Computed values

GLLB-SC gives MgCd3Se2Te2 [Amm2, no. 38] a reciprocal of the direction-averaged inverse hole effective mass of 0.295 mₑ.
PET-OMat-S (machine-learned potential) gives low-pressure Mg3BN3 (-2% equibiaxial strain in (0001)) an E_strain of 6.850 meV per atom and a direction-averaged in-plane stress σ_ip (positive for tension) of -4.495 GPa.
evGW0@r2SCAN predicts that Pb2Mg2S3Se [Pmm2, no. 25] has a theoretical smallest valence-to-conduction band gap at the same k-point of 1.737 eV.
DFT (LDA) gives PbHg3S2Te2 [R3m, no. 160] a cell volume per atom of 30.9 Å^3/atom.
DFT (PBEsol) gives D03 Fe3Si (-1.6% [001] uniaxial strain) a total magnetic moment per atom of 1.17 μB per atom. In experiments on unstrained Fe3Si (D0_3, Fm-3m), the saturation moment per atom is 1.27 μB (6.5 K, bulk, prepared at 800 C).
LAK gives MoN [P63/mmc, no. 194] a DOS within ~0.2 eV of E_F of 0.345 states/eV per atom.
hybrid DFT (HSE06) predicts that TaNiGa [I4mm] has a Θ_D (elastic) of 356.8 K.
DFT (PBEsol) gives Ta2NbAu6 [R-3m, no. 166] a compression modulus of 214 GPa.